Calculated properties

OH-terminated amorphous HfO2 (6.7 OH nm⁻²), reaction O-[C3H9Si]* + HfI4 → O-HfI3* + [C3H9Si]I at a full inhibitor layer of (dimethylamino)trimethylsilane (bound by SiMe3(NMe2) + H* → SiC3H9* + C2H7N; 2.5 per nm²), 1.19 nm² cell by HSE06-D3(BJ)//r2SCAN+rVV10 (remark: not checked against measurements; one patch of a glass that a learned potential made) -> transition-state energy (relative to the separated reactants) 0.76 eV, activation barrier (from the adsorbed state) 2.32 eV, reaction energy (from the separated reactants to the adsorbed products) -1.13 eV, reaction energy (from the separated reactants to the separated products) -1.63 eV
clean (111) surface of platinum, reaction Ru(cymene)(chd) → C16H21Ru* + H* (by C-H scission; Ru(cymene)(chd) = (1,3-cyclohexadiene)(p-cymene)ruthenium), 1.07 nm² cell by rev-vdW-DF2//r2SCAN+rVV10 (remark: r2SCAN+rVV10 missed its lab check on barriers; a higher saddle may lie on the way; crowded by its periodic images; its electronic state is in doubt) -> transition-state energy (relative to the separated reactants) -1.77 eV
bare Cu(111), reaction [C2H3O2]* + Hf(OiPr)4 → OiPr* + [C2H3O2]Hf(OiPr)3* (Hf(OiPr)4 = tetraisopropoxohafnium) at a full inhibitor layer of acetic acid (bound by AcOH → C2H3O2* + ½ H2; 6.7 per nm²), 1.48 nm² cell by rev-vdW-DF2//r2SCAN+rVV10 (remark: not checked against measurements; a product has no bond to the surface, and might desorb) -> reaction energy (from the separated reactants to the adsorbed products) 0.16 eV
OH-terminated amorphous Al2O3 (7.2 OH nm⁻²), reaction O-H* + InCp → O-In* + CpH (InCp = (cyclopentadienyl)indium) at a full inhibitor layer of (dimethylamino)trimethylsilane (bound by SiMe3(NMe2) + H* → SiC3H9* + C2H7N; 2.7 per nm²), 1.11 nm² cell, gas at 10 Pa by transition-state theory on optB88-vdW//r2SCAN+rVV10 (remark: not checked against measurements; one patch of a glass that a learned potential made; the slab has a lower form; with estimated vibrations) -> Arrhenius activation energy of the reaction from the adsorbed state (250 °C) 0.79 eV, log10 of the rate constant of the reaction from the adsorbed state in s⁻¹ (250 °C) 4.8, log10 of the reverse rate constant in s⁻¹ (250 °C) 3.1, log10 of the rate constant of desorption of the gaseous product in s⁻¹ (250 °C) 12.1, log10 of the reaction probability per collision (250 °C) -5.3
pristine (100) surface of TiN, reaction [C8H17S]* + Mo(CO)6 → [C8H17S]Mo(CO)5* + CO at a full inhibitor layer of 1-octanethiol (bound by OctSH → C8H17S* + ½ H2; 5.6 per nm²), 1.78 nm² cell, gas at 10 Pa by transition-state theory on rev-vdW-DF2//r2SCAN+rVV10 (remark: not checked against measurements; from a constrained structure, not a true saddle; the final products' energy is unknown; with estimated vibrations) -> log10 of the net rate per site in s⁻¹, ignoring competing reactions (150 °C) -115.6, log10 of the net rate per site in s⁻¹, ignoring competing reactions (250 °C) -93.9, log10 of the net rate per site in s⁻¹, ignoring competing reactions (350 °C) -79.1
β-Si3N4(0001) with 6.0 Cl and 6.0 NH per nm², reaction N-H* + HfCl4 → N-HfCl3* + HCl, 1.50 nm² cell, gas at 10 Pa by transition-state theory on ωB97M-V//r2SCAN+rVV10 (remark: r2SCAN+rVV10 missed its lab check on sticking probabilities; a lower path may exist; with estimated vibrations) -> log10 of the net rate per site in s⁻¹, ignoring competing reactions (150 °C) -38.9, log10 of the net rate per site in s⁻¹, ignoring competing reactions (250 °C) -31.5, log10 of the net rate per site in s⁻¹, ignoring competing reactions (350 °C) -26.5, log10 of the net rate per site in s⁻¹, ignoring competing reactions (450 °C) -22.9
bare Rh(111), MoO2Cl2 adsorbed on a full inhibitor layer of aniline (bound by aniline → C6H6N* + ½ H2; 3.0 per nm²), 0.99 nm² cell, gas at 10 Pa by transition-state theory on optB88-vdW//r2SCAN+rVV10 (remark: not checked against measurements; its electronic state is in doubt; r2SCAN+rVV10's magnetism here may be an artefact; with estimated vibrations) -> log10 of the equilibrium fractional coverage by the intact molecule, ignoring reactions (400 °C) -5.8
clean (110) surface of tungsten, (diisopropylamino)silane adsorbed on a full inhibitor layer of butanethiol (bound by BuSH → C4H9S* + ½ H2; 6.1 per nm²), 1.48 nm² cell by transition-state theory on optB88-vdW//r2SCAN+rVV10 (remark: not checked against measurements; with estimated vibrations) -> log10 of the rate constant of molecular desorption in s⁻¹ (150 °C) 12.7
methyl-terminated amorphous SiO2 with residual OH (2.8 Si-CH3 and 1.4 OH per nm²), a model of SiOCH, reaction CCTBA → Co2(CO)5(C6H10)* + CO (CCTBA = dicobalt hexacarbonyl tert-butylacetylene) at a full inhibitor layer of (dimethylamino)trimethylsilane (bound by SiMe3(NMe2) + H* → SiC3H9* + C2H7N; 0.7 per nm²), 1.45 nm² cell by HSE06-D3(BJ)//r2SCAN+rVV10 (remark: not checked against measurements; one patch of a glass that a learned potential made; the slab may have a lower form) -> reaction energy (from the separated reactants to the adsorbed products) 0.59 eV, reaction energy (from the separated reactants to the separated products) 0.87 eV
clean (110) surface of molybdenum, Mo(CO)6 adsorbed on a full inhibitor layer of N,N-dimethylaniline (bound by PhNMe2 → C8H10N* + ½ H2; 2.0 per nm²), 1.54 nm² cell, gas at 10 Pa by transition-state theory on rev-vdW-DF2//r2SCAN+rVV10 (remark: not checked against measurements; with estimated vibrations) -> log10 of the equilibrium fractional coverage by the intact molecule, ignoring reactions (250 °C) -8.6
amorphous MoO3 with an OH density of 4.1 nm⁻², as a model of native Mo oxide, reaction O-H* + HfCl4 → O-HfCl3* + HCl at a full inhibitor layer of ethanol (bound by EtOH + OH* → C2H5O* + H2O; 3.4 per nm²), less one molecule per cell,, 1.46 nm² cell, gas at 10 Pa by transition-state theory on HSE06-D3(BJ)//r2SCAN+rVV10 (remark: not checked against measurements; from a constrained structure, not a true saddle; one patch of a glass that a learned potential made; the products lie above the transition state; with estimated vibrations) -> log10 of the net rate per site in s⁻¹, ignoring competing reactions (150 °C) 0.2, log10 of the net rate per site in s⁻¹, ignoring competing reactions (250 °C) 2.8, log10 of the net rate per site in s⁻¹, ignoring competing reactions (350 °C) 2.9
Si0.5Ge0.5(100)-(2×1) slab with one H adsorbed on each atom of the surface dimers, reaction Si-H* + MoOCl4 → Si-Cl* + MoHOCl3, 1.22 nm² cell by rev-vdW-DF2//r2SCAN+rVV10 (remark: r2SCAN+rVV10 missed its lab check on barriers; a higher saddle may lie on the way; a lower path may exist; one random arrangement of the alloy) -> transition-state energy (relative to the separated reactants) 0.02 eV
bare Ru(0001), reaction Hf(NMe2)4 → C8H23HfN4* + H* (by C-H scission; Hf(NMe2)4 = tetrakis(dimethylamido)hafnium) at a full inhibitor layer of 1,2-ethanedithiol (bound by ethanedithiol → C2H5S2* + ½ H2; 3.2 per nm²), less one molecule per cell,, 1.57 nm² cell, gas at 10 Pa by transition-state theory on r2SCAN+rVV10 (remark: not checked against measurements; assumes that the H is carried off; with estimated vibrations) -> log10 of the net rate per site in s⁻¹, ignoring competing reactions (150 °C) -1.8, log10 of the net rate per site in s⁻¹, ignoring competing reactions (250 °C) -2.8, log10 of the net rate per site in s⁻¹, ignoring competing reactions (350 °C) -3.4
disordered RuO2 layer on Ru(0001), with 3.8 OH per nm² (a model of ruthenium's native oxide), reaction C3H9OSi* + H2 → C3H10OSi + H* at a full inhibitor layer of (dimethylamino)trimethylsilane (bound by SiMe3(NMe2) + H* → SiC3H9* + C2H7N; 2.5 per nm²), 1.57 nm² cell by RPBE//r2SCAN+rVV10 (remark: r2SCAN+rVV10 missed its lab check on layers' densities and losses; its electronic state is in doubt; one patch of a glass that a learned potential made) -> reaction energy (from the separated reactants to the adsorbed products) -0.76 eV, reaction energy (from the separated reactants to the separated products) -1.07 eV, desorption energy of the gaseous product -0.31 eV
hydroxylated m-ZrO2(-111) surface (4.5 bridging OH/nm²), MoCl5 adsorbed on a full inhibitor layer of trimethoxy(propyl)silane (bound by Si(nPr)(OMe)3 + H* → SiC5H13O2* + CH4O; 2.3 per nm²), less one molecule per cell,, 1.33 nm² cell by transition-state theory on rev-vdW-DF2//r2SCAN+rVV10 (remark: not checked against measurements; with estimated vibrations) -> Arrhenius activation energy of molecular desorption (400 °C) 1.14 eV, log10 of the rate constant of molecular desorption in s⁻¹ (250 °C) 6.7, log10 of the rate constant of molecular desorption in s⁻¹ (400 °C) 9.2, log10 of the rate constant of molecular desorption in s⁻¹ (550 °C) 10.7